antifluorite magnesium plumbide by RPBE -> formation energy per atom -0.05 eV atom⁻¹ [experiment: formation enthalpy = -52.72 kJ/mol]